Calculated properties

With DFT (PBE), we obtain for CuCo3O6 in No. 146 a shear modulus of 108 GPa and a Young's modulus of 280 GPa.
Calculations on CaAl3 in No. 221 (no spin) with DFT (r2SCAN) yield a shear modulus of 61 GPa and a Young's modulus of 138 GPa.
Calculations on TlCuSe2 in I-42d with r2SCAN+rVV10 yield a shear modulus of 19 GPa and a Young's modulus of 52 GPa.
With DFT (r2SCAN), we obtain for Fe8Ga2C in No. 65 a shear modulus of 49 GPa and a Young's modulus of 133 GPa.
Calculations on PtAlSb in No. 216 with DFT (r2SCAN) yield a shear modulus of 26 GPa and a Young's modulus of 72 GPa.
With DFT (r2SCAN), we obtain for UVN3 in Pnma a shear modulus of 120 GPa and a Young's modulus of 310 GPa.
Calculations on Sc2Pt3Ge2 in No. 55 with DFT (r2SCAN) yield a shear modulus of 81 GPa and a Young's modulus of 209 GPa.
With DFT (r2SCAN), we obtain for Lu2IrIn8 in P4/mmm (no spin) a shear modulus of 29 GPa and a Young's modulus of 78 GPa.